Q: What does DFT-PBEsol give for the Sb_5 cluster on a 1T-PtSe₂ monolayer (lowest-energy structure found, unreacted with the surface) (remark: the same calculation in r2SCAN+rVV10 missed its lab check)?
A: The binding energy per atom against free atoms (positive if bound) is 2.64 eV and the energy to split into adsorbed clusters of 3 and 2 atoms is 1.99 eV.

Q: What does r²SCAN+rVV10 give for Sn_6 on H-terminated Si(100)-(2×1), one H per dimer atom (lowest-energy structure found, unreacted with the surface) (remark: this method missed its lab check)?
A: The binding energy per atom against free atoms (positive if bound) is 2.77 eV.